| Crystal | Space group | System | Functional | Remark | Result |
|---|---|---|---|---|---|
| Hf5TaC2 | P3m1, trigonal | - | DFT (PBEsol) | - | density of states within about 0.4 eV of the Fermi level 0.766 states/eV per atom |
| Co2FeSi | Fm-3m | Li substituting for Si, 1 in 8 | vdW-DF2 | - | density of states within about 0.4 eV of the Fermi level 0.960 states/eV per atom; spin polarisation near the Fermi level -57.92 %; net spin moment of the cell 42.76 μB; largest spin moment on one atom 2.778 μB |
| Mg5AgSn4 | P4/mmm, tetragonal | - | PBEsol+D3(BJ) | doubtful | density of states within about 0.4 eV of the Fermi level 0.437 states/eV per atom |
| Hf5Si3 | P6_3/mcm, hexagonal | Zr on the Hf site (15-fold site), Zr doping level: 5% | BEEF-vdW | - | density of states within about 0.4 eV of the Fermi level 0.514 states/eV per atom |